[G0W0@r2SCAN + r2SCAN relaxation energies] tetragonal PbTiO3, W atom occupying a Pb lattice site (WPb) (remark: spin-orbit coupling matters here, and is left out; less sure for a partly filled d or f shell; the host's gap is unsure; not converged with the cell's size; not checked against measurements): transition level above valence band (+4/+3) = 1.26 eV
[r2SCAN+rVV10] Zr_W with adjacent adsorbed H in monolayer 2H-WS2 without substrate (remark: depends on the cell's size; the same atoms are lower as another defect; such values missed their lab check): transition level above valence band (+1/0) = -0.22 eV, transition level below conduction band (+1/0) = 2.19 eV, transition level relative to the vacuum level (+1/0) = -6.17 eV